Relaxed structures from a DFT study of a Si vacancy near the interface of Si4O5N2 on Si(001)

They can include metastable forms and reference structures, such as a clean host or a free molecule. Learned potentials proposed many of the starting structures, and made any amorphous part.

A periodic cell (H6N22O54Si153, charge +1, net moment 1 μB), relaxed in HSE06:
235
Lattice="11.5491 0 0 0 11.5491 0 -0.5436 -0.5228 28.8671" pbc="T T T"
O 0.433 11.339 0.266
O 3.315 11.337 0.332
O 10.524 7.005 0.35
O 5.058 6.055 0.547
Si 10.347 11.388 0.501
Si 4.499 7.566 0.649
Si 4.956 11.259 0.596
Si 5.241 3.342 0.686
Si 2.177 3.557 0.655
Si 9.054 6.269 0.904
O 9.558 3.024 0.955
Si 2.22 7.646 1.046
Si 1.863 11.369 1.108
O 5.479 8.077 1.846
Si 9.653 1.694 1.899
Si 5.572 5.287 1.933
Si 5.558 1.52 2.029
Si 1.941 5.553 2.014
Si 9.619 9.608 1.96
Si 1.896 1.837 2.236
Si 5.561 9.676 2.257
Si 1.859 9.475 2.415
Si 7.698 5.819 3.036
Si 7.639 1.743 3.224
Si 7.666 9.697 3.327
Si 11.448 1.837 3.447
Si 3.812 5.61 3.526
Si 11.379 9.501 3.512
Si 3.797 1.763 3.569
Si 0.311 5.622 3.665
Si 3.751 9.622 3.741
Si 7.69 3.808 4.497
Si 7.607 7.652 4.59
Si 11.427 -0.086 4.825
Si 7.626 -0.026 4.782
Si 3.809 3.715 4.877
Si 11.446 3.695 4.873
Si 3.79 7.568 4.865
Si 11.418 7.587 4.851
Si 3.72 -0.036 5.032
Si 5.819 3.775 6.077
Si 9.464 3.763 6.122
Si 5.759 7.59 6.125
Si 9.446 7.569 6.122
Si 1.753 -0.076 6.249
Si 5.729 -0.079 6.202
Si 9.511 -0.069 6.174
Si 1.871 3.733 6.228
Si 1.846 7.566 6.2
Si 9.501 1.844 7.532
Si 5.739 1.86 7.504
Si 5.731 5.67 7.498
Si 9.474 5.67 7.523
Si 1.786 9.521 7.534
Si 5.703 9.515 7.512
Si 9.495 9.52 7.493
Si 1.79 1.823 7.599
Si 1.813 5.663 7.578
Si 3.737 9.522 8.845
Si -0.134 1.83 8.925
Si 3.781 1.824 8.859
Si 7.597 1.811 8.919
Si -0.14 5.671 8.908
Si 3.784 5.672 8.888
Si 7.589 5.67 8.931
Si -0.134 9.524 8.879
Si 7.597 9.527 8.899
Si 3.734 -0.114 10.232
Si 3.746 3.72 10.236
Si 3.723 7.632 10.235
Si -0.124 -0.115 10.28
Si 7.577 -0.114 10.296
Si -0.128 3.735 10.275
Si 7.571 3.724 10.261
Si -0.122 7.628 10.252
Si 7.582 7.62 10.267
Si 1.824 -0.124 11.643
Si 5.617 -0.12 11.641
Si 1.822 3.698 11.608
Si 5.647 3.72 11.617
Si 9.485 3.684 11.602
Si 1.799 7.597 11.63
Si 9.513 7.646 11.612
Si 5.634 7.694 11.601
Si 9.508 -0.113 11.661
Si 5.574 5.727 12.836
Si 9.526 5.654 12.826
Si 1.796 5.625 12.941
Si 1.788 1.793 13.033
Si 5.6 1.793 13.005
Si 9.482 1.798 13.04
Si 1.844 9.506 13.051
Si 9.489 9.535 13.058
Si 5.654 9.561 13.096
Si 7.555 5.804 14.02
Si -0.172 5.478 14.237
Si 3.725 5.703 14.295
Si -0.145 1.747 14.422
Si 3.704 1.844 14.425
Si 7.516 1.753 14.368
Si -0.114 9.46 14.386
Si 3.743 9.493 14.51
Si 7.593 9.659 14.502
Si 7.359 3.891 15.267
Si -0.097 7.399 15.525
Si 7.559 7.571 15.565
Si 3.631 3.84 15.735
Si -0.169 -0.193 15.799
Si 3.741 -0.071 15.808
Si -0.239 3.65 15.82
Si 3.756 7.501 15.856
Si 7.631 0.018 16.052
Si 9.083 3.882 16.746
Si 5.647 4.474 16.776
Si 9.503 7.095 16.766
Si 5.805 6.826 16.924
Si 1.71 6.905 16.93
Si 1.755 0.207 17.028
H 1.75 1.708 17.03
Si 1.721 4.399 17.064
Si 5.575 -0.012 17.313
N 9.31 5.446 17.416
Si 9.685 -0.007 17.475
O 8.302 2.778 17.76
O 1.399 7.845 18.245
O 5.353 10.145 18.21
O 6.052 3.974 18.319
N 5.64 1.375 18.422
N 9.749 7.658 18.4
O 9.469 10.252 18.433
O 6.301 7.007 18.478
O 10.23 1.133 18.552
Si 6.902 2.619 18.595
O 1.969 3.739 18.553
Si 9.686 6.04 18.957
Si 1.834 -0.032 19.372
Si 9.369 8.963 19.403
O 11.105 5.488 19.502
N 3.552 -0.075 19.602
O 3.415 8.695 19.58
Si 4.422 9.971 19.556
Si 1.812 8.39 19.706
Si 4.527 1.352 19.784
Si 7.126 7.101 19.873
N 1.031 1.508 19.952
Si 1.9 3.066 20.033
N 7.786 8.703 20.009
Si 10.859 1.328 20.057
O 7.401 2.325 20.096
N 8.468 5.966 20.13
N 1.187 10.007 20.076
N 3.456 2.536 20.574
O 1.341 7.129 20.705
O 10.359 9.032 20.734
O 7.551 -0.28 20.842
O 5.405 9.741 20.816
O 10.611 -0.005 20.921
O 10.145 2.485 20.948
Si 0.421 5.736 20.855
H 6.114 6.878 20.908
O 1.295 4.319 20.979
Si 7.005 9.766 21.083
Si 7.028 1.209 21.235
Si -0.121 10.184 21.186
N 5.349 1.19 21.333
Si 8.981 5.675 21.739
H 2.894 0.478 22.053
Si 3.844 1.594 22.058
N 10.715 5.913 22.073
O 8.618 4.171 22.202
Si 9.228 2.684 22.293
O 7.953 1.689 22.468
O 8.036 6.699 22.571
O 7.295 9.273 22.613
O 0.446 10.3 22.711
O 5.562 7.485 23.341
Si 7.162 7.824 23.325
O 3.87 1.999 23.638
O 10.098 2.457 23.633
H 1.123 4.615 23.843
Si 10.87 6.109 23.784
H 7.037 4.341 24.239
Si 0.881 10.838 24.199
O 2.392 -0.113 24.348
O 10.721 7.642 24.307
O 3.112 8.095 24.348
N 0.74 5.379 24.381
O 9.529 5.46 24.449
Si 4.604 7.519 24.642
O -0.06 0.514 24.66
Si 3.476 0.977 24.878
N 7.74 7.71 24.944
Si 10.391 1.642 24.996
N 6.991 4.94 25.049
O 4.458 5.997 25.23
N 0.763 9.455 25.211
Si 8.276 6.044 25.291
O 4.797 0.173 25.371
Si 10.819 8.697 25.532
O 9.702 9.852 25.547
O 9.104 0.874 25.622
Si 2.09 8.464 25.569
N 5.288 8.575 25.823
Si 5.585 5.099 25.991
Si 1.191 5.515 26.031
O 2.913 1.892 26.095
O 10.905 2.714 26.092
Si 6.971 8.75 26.094
N 7.199 10.471 26.076
O 1.668 7.048 26.244
Si 8.813 10.981 26.295
O 2.318 4.428 26.438
Si 5.827 -0.154 26.594
N 4.965 3.617 26.606
O 2.861 9.329 26.683
Si 3.298 3.243 26.934
N 8.732 6.09 26.942
O 10.733 7.925 26.974
N -0.158 5.259 27.092
O 6.343 1.239 27.204
Si 4.365 9.079 27.159
O 6.101 5.968 27.268
Si 10.879 3.632 27.436
Si 10.272 6.477 27.573
O 7.322 8.248 27.626
Si 6.052 2.76 27.674
O 7.522 3.402 27.79
Si 7.412 6.636 27.924
N 5.028 10.504 27.85
O 9.168 11.032 27.888
O 4.327 7.899 28.234
O 0.429 2.946 28.439
H 1.007 7.283 28.612
N 3.147 2.966 28.665
Si 8.851 3.671 28.698

A periodic cell (H6N22O54Si153, charge -1, net moment 1 μB), relaxed in HSE06:
235
Lattice="11.5491 0 0 0 11.5491 0 -0.5436 -0.5228 28.8671" pbc="T T T"
O 10.714 7.047 0.349
O 0.436 11.296 0.295
O 3.312 11.317 0.35
Si 10.35 11.328 0.541
O 5.039 6.03 0.564
Si 4.947 11.245 0.645
Si 2.17 3.596 0.679
Si 4.492 7.541 0.68
Si 5.223 3.329 0.755
O 9.616 2.923 0.931
Si 2.215 7.607 1.054
Si 1.862 11.35 1.145
Si 9.396 6.202 1.193
Si 9.655 1.634 1.928
O 5.486 8.057 1.863
Si 5.495 5.275 1.992
Si 9.607 9.534 1.968
Si 5.532 1.496 2.078
Si 1.817 5.548 2.059
Si 1.865 1.837 2.237
Si 5.547 9.65 2.291
Si 1.833 9.443 2.424
Si 7.616 5.74 2.998
Si 11.244 5.703 3.116
Si 7.62 1.719 3.246
Si 7.655 9.65 3.346
Si 11.421 1.853 3.479
Si 3.693 5.584 3.489
Si 11.352 9.475 3.538
Si 3.751 1.75 3.593
Si 3.72 9.583 3.757
Si 7.61 3.795 4.509
Si 7.56 7.576 4.574
Si 11.344 3.862 4.689
Si 11.382 7.472 4.736
Si 7.603 -0.063 4.787
Si 11.401 11.457 4.819
Si 3.734 3.715 4.878
Si 3.737 7.521 4.866
Si 3.682 -0.065 5.035
Si 5.745 3.747 6.076
Si 1.724 3.756 6.122
Si 9.437 3.752 6.063
Si 1.751 7.544 6.14
Si 9.436 7.543 6.062
Si 5.716 7.561 6.111
Si 5.696 -0.102 6.201
Si 9.489 -0.089 6.176
Si 1.714 -0.092 6.253
Si 5.687 1.84 7.502
Si 9.471 1.845 7.503
Si 1.729 1.854 7.538
Si 1.77 5.649 7.536
Si 5.693 5.647 7.493
Si 9.44 5.653 7.483
Si 1.743 9.481 7.504
Si 5.663 9.484 7.502
Si 9.467 9.481 7.465
Si 3.714 1.816 8.83
Si 3.689 9.503 8.827
Si -0.168 1.816 8.904
Si 7.566 1.799 8.897
Si 3.733 5.652 8.862
Si 7.564 5.651 8.909
Si 11.374 5.652 8.88
Si -0.168 9.502 8.863
Si 7.57 9.504 8.877
Si 3.691 -0.126 10.207
Si 3.712 3.705 10.22
Si 7.547 3.709 10.247
Si -0.152 7.604 10.236
Si 3.689 7.61 10.218
Si -0.155 -0.133 10.261
Si 7.55 -0.131 10.274
Si -0.157 3.721 10.258
Si 7.556 7.599 10.251
Si 1.792 -0.144 11.633
Si 5.585 -0.134 11.617
Si 9.479 -0.131 11.647
Si 1.793 3.681 11.6
Si 5.619 3.704 11.601
Si 9.46 3.667 11.593
Si 1.77 7.577 11.62
Si 9.487 7.625 11.602
Si 5.605 7.673 11.583
Si 9.504 5.635 12.823
Si 5.555 5.71 12.827
Si 1.774 5.607 12.938
Si 1.766 1.774 13.027
Si 5.58 1.775 12.992
Si 9.461 1.779 13.032
Si 1.82 9.486 13.043
Si 9.468 9.516 13.049
Si 5.63 9.545 13.078
Si 7.534 5.786 14.021
Si -0.193 5.463 14.237
Si 3.711 5.684 14.291
Si -0.165 1.728 14.42
Si 7.496 1.736 14.364
Si 3.688 1.824 14.418
Si -0.136 9.44 14.383
Si 3.727 9.472 14.501
Si 7.571 9.637 14.494
Si 7.349 3.874 15.272
Si -0.112 7.381 15.532
Si 7.548 7.552 15.573
Si 3.624 3.821 15.733
Si -0.181 -0.214 15.802
Si 3.734 -0.093 15.805
Si -0.25 3.633 15.819
Si 3.753 7.481 15.857
Si 7.62 -0.005 16.049
Si 9.076 3.869 16.749
Si 5.639 4.454 16.784
Si 9.493 7.079 16.782
Si 5.803 6.806 16.943
Si 1.705 6.888 16.927
Si 1.749 0.186 17.026
H 1.74 1.686 17.037
Si 1.716 4.378 17.063
Si 5.57 -0.037 17.314
N 9.3 5.429 17.435
Si 9.677 -0.031 17.483
O 8.3 2.759 17.763
O 1.406 7.828 18.25
O 5.356 10.124 18.225
O 6.046 3.948 18.329
N 5.636 1.352 18.424
N 9.745 7.64 18.42
O 6.31 6.984 18.5
O 9.459 10.234 18.453
O 10.229 1.109 18.561
Si 6.9 2.593 18.596
O 1.972 3.719 18.555
Si 9.685 6.02 18.975
Si 1.837 -0.052 19.371
Si 9.371 8.946 19.428
O 11.11 5.472 19.512
N 3.554 -0.097 19.616
O 3.421 8.675 19.595
Si 4.43 9.951 19.574
Si 1.816 8.37 19.71
Si 4.529 1.33 19.791
Si 7.133 7.076 19.901
N 1.035 1.49 19.955
Si 1.908 3.046 20.036
N 7.792 8.678 20.043
Si 10.862 1.311 20.063
O 7.407 2.29 20.093
N 1.191 9.988 20.076
N 8.477 5.944 20.158
N 3.464 2.518 20.581
O 1.349 7.109 20.708
O 10.37 9.023 20.753
O 5.412 9.718 20.835
O 7.556 -0.31 20.873
O 10.62 -0.021 20.93
O 10.145 2.47 20.948
Si 0.427 5.716 20.867
H 6.12 6.849 20.934
O 1.305 4.3 20.981
Si 7.012 9.735 21.125
Si 7.037 1.186 21.244
Si -0.103 10.175 21.203
N 5.357 1.168 21.334
Si 9 5.663 21.772
H 2.895 0.479 22.069
Si 3.861 1.58 22.075
N 10.734 5.89 22.089
O 8.635 4.156 22.228
Si 9.241 2.667 22.307
O 7.959 1.679 22.471
O 8.072 6.703 22.596
O 7.306 9.251 22.654
O 0.495 10.315 22.711
O 5.623 7.441 23.418
Si 7.214 7.808 23.401
O 10.125 2.417 23.627
O 3.928 1.976 23.651
H 1.13 4.59 23.849
Si 10.905 6.107 23.804
Si 0.941 10.837 24.213
H 7.062 4.349 24.341
O 10.768 7.659 24.264
O 2.453 -0.113 24.366
N 0.787 5.379 24.376
O 3.197 8.071 24.382
O 9.569 5.474 24.486
O -0.007 0.511 24.666
Si 4.68 7.495 24.733
Si 3.545 0.969 24.916
Si 10.426 1.625 25.009
N 7.806 7.702 25.01
N 7.054 4.937 25.16
N 0.825 9.44 25.195
O 4.867 0.172 25.412
O 4.544 5.997 25.364
Si 8.339 6.036 25.392
Si 10.872 8.692 25.515
O 9.761 9.855 25.543
O 9.143 0.849 25.625
Si 2.152 8.451 25.582
N 5.356 8.563 25.896
Si 1.252 5.493 26.035
O 2.986 1.894 26.116
O 10.924 2.718 26.078
Si 5.676 5.111 26.148
N 7.247 10.45 26.138
O 1.726 7.031 26.235
Si 7.037 8.72 26.196
Si 8.862 10.962 26.325
O 2.389 4.411 26.414
Si 5.882 -0.156 26.662
N 5.028 3.621 26.704
O 2.913 9.336 26.683
O 10.808 7.906 26.933
Si 3.353 3.241 26.985
N 8.822 6.07 27.022
N -0.088 5.233 27.081
Si 4.403 9.074 27.211
O 6.402 1.243 27.263
Si 10.912 3.618 27.448
O 6.232 5.968 27.409
Si 10.377 6.471 27.597
O 7.43 8.223 27.709
Si 6.098 2.755 27.791
O 7.548 3.443 27.933
N 5.056 10.504 27.899
O 9.22 11.014 27.904
Si 7.569 6.607 28.116
O 4.323 7.883 28.262
O 0.474 2.902 28.404
H 1.079 7.33 28.594
N 3.153 2.955 28.694
Si 8.929 3.672 28.792

A periodic cell (H12N44O108Si307, charge -1, net moment 1 μB), relaxed in HSE06:
471
Lattice="11.5491 11.5491 0 -11.5491 11.5491 0 -0.5436 -0.5228 28.8671" pbc="T T T"
O -0.649 7.247 0.147
O -8.23 11.329 0.338
O 0.404 11.293 0.303
O -11.131 11.366 0.328
O 3.29 11.307 0.366
O -0.827 18.614 0.369
Si -1.236 11.345 0.527
Si 10.33 11.419 0.545
Si 2.268 3.564 0.645
Si -2.258 3.797 0.576
O 5.051 6.04 0.575
Si -6.589 11.255 0.619
O 5.125 17.566 0.609
Si -6.991 7.529 0.67
Si 4.502 7.549 0.693
Si 4.926 11.237 0.665
Si 2.1 15.146 0.709
Si 5.09 14.818 0.829
Si -6.237 14.899 0.757
O -1.964 14.496 0.935
Si -2.082 7.404 0.998
Si 2.265 19.141 1.044
Si 2.221 7.599 1.056
Si -9.68 11.361 1.141
Si 1.833 11.344 1.15
Si -2.148 17.756 1.2
O -6.012 8.068 1.855
O 5.502 8.061 1.871
Si -1.915 13.194 1.912
Si 9.576 13.328 1.852
Si 1.821 5.516 2.032
Si -1.986 9.524 1.977
Si 9.593 9.61 1.968
Si -6.033 16.839 2.005
Si 5.44 16.768 2.043
Si -6.007 13.049 2.069
Si 5.473 13.007 2.147
Si 1.794 17.107 2.077
Si -2.163 5.481 2.228
Si -9.674 13.395 2.231
Si -6.009 9.661 2.29
Si 5.538 9.652 2.305
Si 1.831 13.374 2.26
Si 1.813 9.431 2.426
Si 1.833 20.985 2.397
Si -3.925 17.297 3.012
Si -0.327 17.258 3.124
Si -3.935 13.257 3.256
Si 7.581 13.278 3.267
Si -0.161 1.875 3.416
Si -0.131 5.547 3.424
Si -4.161 5.588 3.405
Si -3.927 9.642 3.389
Si 7.646 9.658 3.356
Si 3.687 5.565 3.492
Si -0.213 9.452 3.546
Si -0.163 13.389 3.487
Si 3.654 17.128 3.526
Si -0.199 21.018 3.516
Si -7.793 13.297 3.592
Si 3.696 13.274 3.645
Si -7.843 9.576 3.749
Si 3.699 9.571 3.763
Si -3.946 15.338 4.518
Si 7.554 7.579 4.585
Si -4.044 7.599 4.696
Si 7.499 15.2 4.739
Si -0.225 15.402 4.696
Si -0.186 19.025 4.737
Si -0.179 7.486 4.817
Si -0.173 11.435 4.83
Si -3.958 11.482 4.814
Si 7.588 11.484 4.802
Si 11.384 11.466 4.777
Si -0.151 3.709 4.868
Si 3.722 7.508 4.869
Si -7.814 15.248 4.894
Si 3.697 15.246 4.915
Si 3.713 19.076 4.885
Si -7.876 11.477 5.029
Si 3.648 11.454 5.069
Si -2.134 7.528 6.13
Si 5.702 7.55 6.114
Si -5.806 15.287 6.087
Si -2.125 15.294 6.073
Si 1.69 15.293 6.144
Si -2.124 19.092 6.072
Si -2.125 3.704 6.159
Si 1.78 3.692 6.224
Si 1.757 7.533 6.181
Si -5.894 7.565 6.186
Si -5.872 11.438 6.214
Si -2.073 11.448 6.199
Si 5.673 11.434 6.217
Si -9.854 11.457 6.235
Si 9.487 11.453 6.172
Si 5.644 15.228 6.215
Si 1.725 19.09 6.15
Si 1.681 11.433 6.276
Si -5.893 5.634 7.549
Si -2.12 5.631 7.537
Si -5.918 9.495 7.546
Si -2.097 9.479 7.504
Si 1.729 9.47 7.539
Si 5.649 9.47 7.511
Si 9.458 9.477 7.471
Si -5.872 13.378 7.514
Si -2.089 13.387 7.517
Si -5.866 17.188 7.502
Si -2.12 17.197 7.49
Si 1.748 17.193 7.547
Si 1.722 21.034 7.502
Si 1.746 1.795 7.601
Si 1.766 5.632 7.571
Si 5.632 13.325 7.588
Si 9.462 13.345 7.561
Si 1.703 13.384 7.555
Si -7.893 9.505 8.849
Si 3.681 9.492 8.847
Si -0.17 1.788 8.942
Si -4.006 5.636 8.943
Si -0.179 5.638 8.914
Si 3.733 5.642 8.883
Si -3.999 9.498 8.905
Si -0.18 9.49 8.893
Si 7.559 9.495 8.882
Si -7.823 13.336 8.871
Si -3.994 13.337 8.906
Si 3.664 13.329 8.882
Si 7.544 13.316 8.935
Si -0.188 13.355 8.921
Si -3.994 17.193 8.914
Si -0.192 17.195 8.891
Si 3.697 17.192 8.896
Si -0.18 21.046 8.87
Si -7.885 7.607 10.236
Si 3.683 7.6 10.235
Si -7.865 11.407 10.244
Si 3.665 11.396 10.245
Si -7.842 15.241 10.236
Si 3.688 15.238 10.243
Si -0.166 19.148 10.243
Si -0.164 -0.155 10.29
Si -4.018 3.689 10.269
Si -0.162 3.703 10.281
Si -4.01 7.59 10.273
Si -0.163 7.594 10.261
Si 7.546 7.59 10.256
Si -4.01 11.414 10.292
Si -0.168 11.409 10.281
Si 7.535 11.392 10.302
Si -4.012 15.25 10.251
Si -0.169 15.264 10.269
Si -2.099 3.652 11.605
Si 1.789 3.669 11.614
Si -2.076 7.616 11.617
Si 1.764 7.567 11.634
Si -5.963 7.668 11.594
Si 5.601 7.668 11.592
Si -5.969 11.404 11.638
Si 5.57 11.4 11.638
Si -5.933 15.246 11.608
Si -2.101 15.209 11.598
Si 1.774 15.22 11.617
Si 5.602 15.24 11.613
Si 1.75 19.119 11.633
Si -2.075 19.167 11.607
Si -9.768 11.394 11.655
Si -2.082 11.412 11.66
Si 1.772 11.389 11.659
Si 9.467 11.4 11.667
Si -2.055 5.623 12.827
Si -6.007 5.701 12.831
Si 5.553 5.703 12.83
Si -2.055 17.177 12.826
Si 1.771 5.597 12.945
Si 1.76 17.148 12.947
Si -2.097 1.767 13.042
Si 1.757 1.765 13.039
Si -5.973 13.321 13
Si -2.095 13.325 13.039
Si 1.755 13.313 13.04
Si 5.57 13.314 13.003
Si -9.74 9.474 13.057
Si -5.926 9.537 13.09
Si -2.091 9.51 13.057
Si 1.811 9.473 13.06
Si 5.623 9.534 13.094
Si 9.456 9.501 13.063
Si -4.025 5.779 14.017
Si -4.021 17.332 14.025
Si -0.198 5.451 14.234
Si -0.205 17.002 14.24
Si 3.71 5.68 14.291
Si 3.698 17.227 14.293
Si -0.174 1.716 14.425
Si -0.143 9.432 14.386
Si -4.058 13.287 14.367
Si -0.175 13.27 14.425
Si 7.487 13.278 14.368
Si -7.867 13.37 14.419
Si 3.679 13.366 14.425
Si -0.145 20.976 14.389
Si -7.831 9.466 14.507
Si 3.72 9.464 14.512
Si -3.986 9.635 14.496
Si 7.562 9.627 14.506
Si -4.215 3.867 15.266
Si -4.208 15.422 15.276
Si -0.114 7.373 15.52
Si -0.121 18.919 15.533
Si -4.01 7.549 15.561
Si -4.008 19.093 15.582
Si 3.615 3.817 15.729
Si 3.609 15.364 15.735
Si -0.26 3.624 15.816
Si -11.738 11.322 15.801
Si -0.182 11.328 15.801
Si -7.819 11.456 15.8
Si 3.733 11.452 15.81
Si -0.261 15.174 15.822
Si -7.807 7.476 15.855
Si 3.752 7.473 15.859
Si -3.929 11.545 16.045
Si 7.615 11.54 16.052
Si -2.481 3.867 16.733
Si -2.059 7.085 16.759
Si -2.48 15.414 16.751
Si -5.922 15.998 16.784
Si 5.627 15.999 16.777
Si -2.061 18.62 16.786
Si -5.757 6.802 16.924
Si 1.703 6.884 16.915
Si 1.697 18.427 16.923
Si 5.797 6.799 16.951
Si -9.806 11.733 17.015
Si 1.747 11.744 17.02
H -9.823 13.233 17.019
H 1.733 13.244 17.016
Si 1.706 4.375 17.051
Si 1.704 15.924 17.061
Si -5.98 11.513 17.3
Si 5.57 11.514 17.318
N -2.256 5.434 17.401
N -2.253 16.971 17.442
Si -1.871 11.522 17.472
Si 9.671 11.507 17.476
O -3.252 2.762 17.757
O -3.257 14.3 17.758
O 1.407 7.842 18.225
O -6.199 10.117 18.195
O 5.359 10.128 18.231
O 1.388 19.366 18.242
O -5.511 15.492 18.327
O 6.043 15.503 18.323
N -1.793 7.642 18.398
O -2.082 10.238 18.444
O 9.452 10.226 18.449
N -5.911 12.893 18.418
N 5.635 12.906 18.422
N -1.806 19.183 18.421
O 1.979 3.707 18.536
O -5.246 6.986 18.477
O 6.305 6.974 18.509
O -1.314 12.67 18.541
O -1.32 1.098 18.551
Si -4.654 14.139 18.593
Si 6.898 14.148 18.59
O 1.969 15.273 18.555
Si -1.856 6.018 18.937
Si -1.865 17.565 18.98
Si -2.166 8.946 19.41
Si -9.712 11.492 19.355
Si 1.841 11.507 19.361
Si -2.182 20.49 19.425
O -0.427 5.46 19.454
Si -7.127 9.944 19.541
O -0.441 17.019 19.52
O -8.134 8.669 19.564
O 3.422 8.68 19.589
Si 4.431 9.955 19.578
N -7.995 11.447 19.598
N 3.555 11.458 19.619
Si 1.816 8.378 19.688
Si 1.811 19.915 19.696
Si -7.018 12.871 19.783
Si 4.53 12.885 19.79
N 1.039 1.484 19.939
Si -4.41 7.073 19.867
Si -4.418 18.623 19.907
Si -0.683 1.303 20.049
Si 1.912 3.038 20.016
N -3.75 8.674 20.012
N 7.789 8.676 20.042
Si -0.688 12.872 20.046
N 1.037 13.046 19.951
Si 1.91 14.602 20.036
N -3.07 5.932 20.113
N -10.359 9.984 20.058
N 1.19 9.995 20.051
O -4.148 13.847 20.091
O 7.407 13.849 20.088
N -3.07 17.496 20.168
N -8.083 14.061 20.567
N 3.471 14.08 20.578
O 1.351 7.106 20.673
O -1.172 9.03 20.742
O 1.352 18.66 20.704
O -1.18 20.57 20.748
Si 0.434 5.71 20.811
O -6.141 9.712 20.797
O 5.412 9.72 20.841
O 7.554 11.244 20.848
O -1.401 2.468 20.921
H -5.42 6.846 20.904
H 6.124 6.848 20.947
O -3.995 11.241 20.851
O -0.942 11.535 20.902
O 10.631 11.528 20.933
O -1.405 14.03 20.933
Si 0.431 17.268 20.869
O 1.311 4.299 20.952
O 1.31 15.853 20.985
Si -4.544 9.737 21.078
Si 7.014 9.742 21.119
Si -0.099 10.193 21.178
Si -4.511 12.736 21.237
Si 7.039 12.737 21.231
Si -0.097 21.716 21.192
N -6.192 12.712 21.33
N 5.361 12.724 21.332
Si -2.548 5.644 21.721
Si -2.54 17.222 21.78
N -0.814 5.879 22.021
H -8.652 12.025 22.061
H 2.897 12.066 22.086
Si -7.69 13.131 22.062
Si 3.875 13.156 22.076
N -0.804 17.446 22.098
O -2.913 4.148 22.204
O -2.91 15.715 22.235
Si -2.304 2.661 22.279
Si -2.304 14.224 22.296
O -3.496 6.668 22.544
O -3.58 13.226 22.46
O 7.969 13.219 22.458
O -4.275 9.233 22.604
O -3.451 18.271 22.611
O 7.329 9.275 22.65
O -11.032 10.284 22.696
O 0.527 10.38 22.672
Si -4.368 7.78 23.315
O -5.955 7.397 23.372
O 5.654 7.469 23.425
Si 7.243 7.837 23.407
O -1.414 2.425 23.596
O -7.638 13.545 23.636
O -1.413 13.982 23.613
H 1.224 4.721 23.721
Si -0.616 6.156 23.715
O 3.967 13.564 23.652
Si -0.631 17.668 23.813
H 1.142 16.148 23.86
O -0.776 7.735 24.077
Si -10.595 10.824 24.192
Si 0.989 10.89 24.172
N 0.828 5.449 24.299
H -4.462 15.935 24.342
O -0.768 19.219 24.279
H -4.506 4.34 24.352
O -1.937 5.525 24.435
O -8.367 8.034 24.377
O 3.238 8.117 24.359
O -9.094 11.445 24.361
O 2.498 11.482 24.369
N 0.798 16.935 24.39
O -1.965 17.039 24.504
O -0.013 0.49 24.614
O 0.037 12.101 24.649
Si -6.874 7.476 24.704
Si 4.707 7.526 24.733
N -3.755 7.712 24.913
Si -8.011 12.537 24.902
Si 3.585 12.566 24.924
Si -1.103 1.619 24.961
Si -1.087 13.207 24.995
N -3.722 19.287 25.023
N 0.86 9.471 25.119
N -4.464 4.917 25.178
N -4.478 16.525 25.159
N 0.841 20.996 25.203
Si -3.195 6.059 25.311
O 4.562 6.028 25.363
Si -0.657 8.736 25.353
O -6.687 11.744 25.392
O 4.905 11.781 25.445
O 4.586 17.545 25.392
Si -3.192 17.618 25.401
Si 2.18 8.491 25.548
O -1.781 9.882 25.468
Si -0.665 20.255 25.527
Si -9.391 8.447 25.587
O 9.775 9.873 25.558
O -2.356 12.432 25.638
O 9.161 12.423 25.609
N -6.198 8.592 25.823
N 5.37 8.587 25.913
O -0.552 2.706 26.01
Si 1.329 5.524 25.951
Si -4.516 8.798 26.033
N -4.298 10.517 26.023
Si 1.255 17.052 26.049
O -8.548 13.458 26.116
O 3.026 13.49 26.126
O -0.591 14.306 26.061
Si -5.855 16.689 26.145
Si -5.835 5.114 26.186
O 1.795 7.054 26.198
Si 7.051 8.75 26.211
N 7.258 10.484 26.163
Si -2.672 10.98 26.28
Si 8.877 10.992 26.32
O 1.724 18.587 26.253
O 2.446 4.431 26.36
O 2.409 15.991 26.444
Si -5.661 11.418 26.624
O -0.667 7.878 26.716
O -8.613 9.311 26.693
O 2.922 9.377 26.664
Si 5.904 11.435 26.702
N -6.486 15.186 26.685
N 5.057 15.208 26.824
N -2.692 6.135 26.929
N -0.018 5.218 26.99
Si -8.157 14.806 26.971
Si 3.358 14.82 27.03
N -2.716 17.649 27.035
O -0.726 19.476 26.952
N -0.082 16.797 27.1
Si -7.109 9.063 27.187
Si 4.403 9.102 27.216
O -5.134 12.803 27.249
O 6.436 12.831 27.331
Si -0.399 3.577 27.358
O -5.256 5.994 27.43
Si -1.103 6.477 27.413
Si -0.649 15.186 27.442
O -5.31 17.54 27.417
O -4.112 8.347 27.544
Si -1.162 18.042 27.615
O 7.436 8.249 27.725
Si -5.41 14.322 27.764
Si -3.928 6.768 27.944
N -6.467 10.504 27.873
N 5.052 10.532 27.92
O -2.349 10.968 27.872
O 9.234 11.07 27.897
O -3.963 15.011 27.879
Si 6.022 14.279 27.966
Si -3.973 18.18 28.126
O 0.75 2.856 28.221
O -7.151 7.858 28.237
O -1.684 3.533 28.306
O 4.293 7.917 28.278
O 0.412 14.444 28.435
O -4.166 3.389 28.544
H 1.166 7.322 28.564
H 1.126 18.849 28.583
N -8.294 14.528 28.697
N 3.075 14.509 28.726
Si -2.616 15.24 28.783
